Simulation summary

Cu-Sn compound Cu2Sn3, slab model of the (0001) surface, t ≈ 13 Å, outermost Sn atoms replaced with Sb
functional: MVS
remark: doubtful
WF: 4.9 eV

Co8Cu (space group I4/mmm), (001) surface, 3.5 Å film
functional: DFT-PBEsol
WF: 4.8 eV

ordered Mg0.25Zn0.75WO4 (space group C2)
functional: DFT (r2SCAN)
volume: 11 Å³/atom

magnesium iron rhodium germanide (Mg2FeRh4Ge) (space group P4/mmm), neutral Fe-on-Mg antisite (site 2 of 2), 32-atom cell, chemical potentials of the pure elements
functional: DFT (r2SCAN)
defect formation energy: 0.6 eV

MgTiO3 (space group P-1), (010) surface, 9.7 Å film
functional: hybrid DFT (HSE06)
E_vac − E_CBM: 3.3 eV

barium copper oxide (Ba2CuO3) (space group Immm), Sc replacing Cu, sublattice concentration 1/5
functional: DFT (LDA)
remark: doubtful: it includes the strain energy of another functional's geometry
substitution energy: -4.4 eV

strontium bismuth sulfide (Sr3BiS4) (space group I4/mmm), neutral H interstitial defect, 32-atom cell, chemical potentials of the pure elements
functional: DFT (r2SCAN)
remark: doubtful
defect formation energy: 0.1 eV

lanthanum silver fluoride (La2AgF8) (space group C2/m), (010)-oriented surface, 16.9 Å thick layer
functional: r²SCAN+SOC
WF: 6.2 eV

Pt5PdZn4 (space group P4/mmm), (101) surface, 11.1 Å film
functional: hybrid DFT (HSE06)
calculated bandgap: 0.0 eV

hafnium nickel silicide (Hf2NiSi3) (space group Fmmm), Sn replacing Si (site 1 of 2), sublattice concentration 1/18
functional: r²SCAN+SOC
remark: doubtful: it includes the strain energy of another functional's geometry
substitution energy: 2.3 eV

MgInVCl6 (space group P312), neutral Cl vacancy, 27-atom cell, from the pure elements
functional: MACE-MPA-0 (machine-learned potential)
remark: doubtful: it relaxed to a cell whose proportions differ from the given one's by over 8%
defect formation energy: 2.2 eV

ordered Cs1.5Rb0.5HgSn (space group Pm), Sr replacing Rb, sublattice concentration 1/4
functional: MACE-MPA-0 (machine-learned potential)
remark: doubtful: it relaxed to a cell whose proportions differ from the given one's by over 8%
substitution energy: -0.1 eV

BaCdOS (space group P63mc)
functional: PBEsol+D3
calculated bandgap: 1.9 eV

Ti-Ir-Al compound Ti6Ir7Al16 (space group Fm-3m), Ta replacing Ti, sublattice concentration 1/6
functional: hybrid DFT (HSE06)
electronic DOS in a window of about ±0.4 eV centered on the Fermi energy: 0.322 states/eV per atom

Sr-Mg-In compound SrMgIn3 (space group I-4m2), Ag replacing In (5-fold site), sublattice concentration 1/15
functional: SCAN+rVV10
electronic DOS in a window of about ±0.4 eV centered on the Fermi energy: 0.295 states/eV per atom

Ca-Ru-Ga compound CaRu2Ga3 (space group Cmcm), Au replacing Ru, sublattice concentration 1/8
functional: MS-B86bl
remark: doubtful: it includes the strain energy of another functional's geometry
substitution energy: -0.4 eV

Hf-Ni-Zn-In compound Hf2Ni4ZnIn (space group P-3m1), (10-10)-oriented surface, 3.6 Å thick layer
functional: MACE-MPA-0 (machine-learned potential)
surface formation energy: 2.2 J m⁻²

delafossite LaCuO2, Ge replacing Cu, sublattice concentration 1/8
functional: GAM
net μ_spin per cell: 0.999 Bohr magnetons
largest single-site spin moment (m_max): 0.159 Bohr magnetons

manganese cobalt boride (MnCo3B2) (space group Fmm2)
functional: DFT (r2SCAN)
volume: 9 Å³/atom

NaH4O2I (space group P-1), Se replacing I, sublattice concentration 1/6
functional: DFT-PBEsol
substitution energy: 2.4 eV

cadmium bismuth lead oxide (CdBi2PbO6) (space group R3), N replacing O (site 1 of 2), sublattice concentration 1/24
functional: SevenNet-l3i5 (machine-learned potential)
substitution energy: 3.9 eV

RbAgSiF6 (space group P312), neutral Si interstitial, 27-atom cell, from the pure elements
functional: hybrid DFT (HSE06)
remark: doubtful: it includes the strain energy of another functional's geometry
defect formation energy: 4.1 eV

NiTi2O5 (space group Cmcm)
functional: hybrid DFT (HSE06)
volume: 11 Å³/atom

GaBNP (space group C2/m), 2D sheet, 3L
functional: HSE06+D3
cleaving energy: 0.4 J m⁻²

zirconium cobalt silicide (ZrCoSi) (space group P4/nmm), (100)-oriented surface, 13.0 Å thick layer
functional: DFT-PBEsol
WF: 4.0 eV

strontium nickel zinc fluoride (SrNi2ZnF8) (space group Cmmm), (010)-oriented surface, 10.5 Å thick layer
functional: hybrid DFT (HSE06)
calculated bandgap: 5.3 eV

Y3PtZn2 (space group P-3m1), (11-20) surface, 9.8 Å film
functional: DFT (r2SCAN)
electronic DOS in a window of about ±0.2 eV centered on the Fermi energy: 0.613 states/eV per atom

NaAg2Bi3ZrS8 (space group C2/m)
functional: MACE-MPA-0 (machine-learned potential)
transverse wave speed cT in a polycrystalline solid: 1.644 km/s
Debye temperature from elastic wave velocities: 189.9 K

D022 VAl3 (space group I4/mmm), Hf replacing Al (site 2 of 2), sublattice concentration 1/27
functional: hybrid DFT (HSE06)
electronic DOS in a window of about ±0.4 eV centered on the Fermi energy: 0.146 states/eV per atom

AuSnBi (space group F-43m)
functional: hybrid DFT (HSE06)
electronic DOS in a window of about ±0.4 eV centered on the Fermi energy: 0.341 states/eV per atom

Ga5N4As (space group R3m), C replacing N (site 2 of 4), sublattice concentration 1/16
functional: DFT (LDA)
electronic DOS in a window of about ±0.4 eV centered on the Fermi energy: 0.070 states/eV per atom

Fr2CdTe2 (space group Ibam), In substituting for Cd, 1 in 6
functional: hybrid DFT (HSE06)
unit-cell parameter a: 8.148 Å
cell parameter along the b axis: 15.76 Å
c-axis length: 7.594 Å
average bond length at the dopant site (4 nearest neighbors): 3.014 Å
relative change in volume per atom: 0.845 %